Calculations on N substituting for C (next to 1 Si and 3 Ti) in TiSiC2 [P3m1] (under -1.5% of biaxial strain in the (0001) plane (on the ordered crystal's own axes), 1 in 16) with revTPSS (remark: doubtful: it includes the strain energy of another functional's geometry) yield a substitution energy of -2.33 eV.
With DFT-LDA, we obtain for In replacing Ge (In(Ge)) in ordered Ge₁.₅Si₁.₅N₄ [R3] (1 in 6) a substitution energy of 2.61 eV.
Calculations on Pb replacing Y (Pb(Y)) in YGaN₂ [P-4m2] (1 in 8) with SevenNet-0 (machine-learned potential) yield a substitution energy of 4.11 eV.
With GGA-PBE, we obtain for Pb replacing Sb (Pb(Sb)) in marcasite-type RuSb₂ (1 in 16) (remark: doubtful: it includes the strain energy of another functional's geometry) a substitution energy of 1.09 eV.
With TPSS, we obtain for Au replacing Ag (Au(Ag)) in NaCl-type AgCl (1 in 16) (remark: doubtful: it includes the strain energy of another functional's geometry) a substitution energy of 1.20 eV.
Calculations on Nb replacing Ta (Nb(Ta)) (site 1 of 4) in TaSiC₂ [P3m1] (1 in 12) with GGA-PBEsol yield a substitution energy of 0.13 eV.
With DFT-LDA, we obtain for Sr replacing K (Sr(K)) in KRb₂Au₃Sb₂ [R-3m] (1 in 4) (remark: doubtful: it includes the strain energy of another functional's geometry) a substitution energy of 0.42 eV.
With PET-OMat-S (machine-learned potential), we obtain for As replacing Se (As(Se)) (site 2 of 3) in ordered GaSe₀.₇₅S₀.₂₅ [P3m1] (1 in 12) (remark: doubtful: it includes the strain energy of another functional's geometry) a substitution energy of 1.46 eV.
Calculations on Cl substituting for S in WSSe [P-3m1] (1 in 8) with optB88-vdW (remark: doubtful: it includes the strain energy of another functional's geometry) yield a substitution energy of 1.45 eV.
Calculations on N substituting for C (site 2 of 3) in Ti8C5 [R-3m] (1 in 10) with PET-MAD-S 1.6 (machine-learned potential) yield a substitution energy of -2.26 eV.
Calculations on B replacing Ge (B(Ge)) in ordered Ge₀.₅Si₀.₅O₂ [I4₁md] (1 in 6) with MACE-MPA-0 (machine-learned potential) yield a substitution energy of 1.20 eV.
Calculations on Zn replacing Ga (Zn(Ga)) in ordered Ga₀.₄Al₀.₆P [Cm] (1 in 6) with GGA-PBEsol yield a substitution energy of 1.07 eV.